First-principles data

Compound & Symmetry & Functional & Mass per unit volume [g/cm^3] & Energy relative to competing phases [meV/atom] & Cohesive energy [eV/atom] \\
\hline
HfZrOs2Ir2Al2 & P-4m2 & r2SCAN & 14.57 & 15 & 7.08 \\